Calculated properties

According to DFT (r2SCAN), Sc6Ru2Bi in Immm has a DOS at EF of 0.90 per eV per atom. At the DFT (r2SCAN) level, NbCr2B4 in Immm, #71 shows a DOS at EF of 0.40 per eV per atom. At the DFT (r2SCAN) level, Ba2AuGa3Ge4 in P-4m2, #115 shows a DOS at EF of 0.33 per eV per atom. According to r²SCAN+rVV10, Rb3Sc2PaTe6 in C2/m, #12 has a DOS at EF of 0.64 per eV per atom. At the DFT (r2SCAN) level, La3Y5S8 in R-3m, #166 shows a DOS at EF of 0.48 per eV per atom. At the DFT (r2SCAN) level, Nb5SnGe2 in I4/mcm, #140 shows a DOS at EF of 0.47 per eV per atom. At the DFT (r2SCAN) level, Ta5VFe4 in P4/mmm, #123 shows a DOS at EF of 0.70 per eV per atom. At the DFT (r2SCAN) level, SrPt2AlSn in P4/nmm shows a DOS at EF of 0.57 per eV per atom. At the r²SCAN+rVV10 level, Ba5IrBi2 in Pnma shows a DOS at EF of 0.20 per eV per atom. At the DFT (r2SCAN) level, PdGe4 in Ccce shows a DOS at EF of 0.28 per eV per atom. According to DFT (r2SCAN), V6WRu in Amm2, #38 has a DOS at EF of 1.01 per eV per atom. At the DFT (r2SCAN) level, TiCo4Ge6 in I-42m, #121 shows a DOS at EF of 0.49 per eV per atom.